Simulation summary

SevenNet-0 (machine-learned potential) predicts that orthorhombic Al$_2$YN$_3$ (Immm) has a heat of formation of -1.18 eV per atom. SevenNet-0 (machine-learned potential) predicts that tetragonal SnHfO$_3$ (I4/m) has a heat of formation of -2.57 eV per atom. DFT-PBE gives monoclinic Dy$_4$Mn$_2$Ga$_5$ (P2/m) a heat of formation of -0.35 eV per atom. PBE+U predicts that orthorhombic KCoNb$_2$O$_7$ (Pmc2$_1$) has a heat of formation of -2.46 eV per atom. DFT-PBE gives rhombohedral Mn$_6$Ti$_2$C$_5$ (R-3m) a heat of formation of -0.10 eV per atom. DFT-PBEsol predicts that rhombohedral ordered HfS$_{1.75}$Te$_{0.25}$ (R3m) has a heat of formation of -1.49 eV per atom. PBE+U gives rhombohedral Ba$_3$CrMnO$_6$ (R-3c) a heat of formation of -2.64 eV per atom. PBE+D3(BJ) gives Ga4TeSeS2 (P3m1) a heat of formation of -0.54 eV per atom. DFT-PBE gives rhombohedral LaBi$_2$FeO$_6$ (R3) (remark: doubtful: it includes the strain energy of another functional's geometry) a heat of formation of -1.64 eV per atom. DFT-r2SCAN predicts that orthorhombic Ba$_2$TiSnO$_6$ (Amm2) (remark: doubtful: it includes the strain energy of another functional's geometry) has a heat of formation of -2.95 eV per atom. DFT (LDA) predicts that YSc3InN5 (Cm) (remark: doubtful: it includes the strain energy of another functional's geometry) has a heat of formation of -2.04 eV per atom. DFT-PBEsol predicts that Cd5HgS3Se3 (Cm) has a heat of formation of -0.51 eV per atom. DFT-PBE predicts that monoclinic PdNiZnAg (Cm) has a heat of formation of -0.08 eV per atom. PET-OMat-S (machine-learned potential) predicts that rhombohedral HfSiC$_2$ (R3m) has a heat of formation of -0.02 eV per atom. DFT-PBE predicts that monoclinic GeSi$_{11}$ (Cm) (remark: doubtful: it includes the strain energy of another functional's geometry) has a heat of formation of 0.02 eV per atom. SevenNet-0 (machine-learned potential) predicts that rhombohedral Co$_4$NiSi$_{10}$ (R-3m) has a heat of formation of -0.46 eV per atom. MACE-MPA-0+D3(BJ) (machine-learned potential) gives rhombohedral ordered InSe$_{0.5}$S$_{0.5}$ (R3m) a heat of formation of -0.55 eV per atom. PBE+D3(BJ) gives VSeTe (R3m) a heat of formation of -0.49 eV per atom. RPBE predicts that hexagonal BaLa$_3$As$_3$S (P-6m2) (remark: doubtful: it includes the strain energy of another functional's geometry) has a heat of formation of -1.45 eV per atom. DFT-PBE gives Cs3RbClI3 (R-3m) (remark: doubtful: it includes the strain energy of another functional's geometry) a heat of formation of -1.65 eV per atom. DFT-r2SCAN gives orthorhombic TiTaNb$_2$Co$_4$ (Amm2) (remark: doubtful: it includes the strain energy of another functional's geometry) a heat of formation of -0.07 eV per atom. DFT-PBEsol gives orthorhombic ZrW$_3$Si$_4$ (Pmm2) a heat of formation of -0.19 eV per atom. DFT-PBE predicts that rhombohedral BaHfGeCl (R3m) has a heat of formation of -0.79 eV per atom. PBE+U predicts that monoclinic NiTlOF$_3$ (P2$_1$) has a heat of formation of -1.81 eV per atom.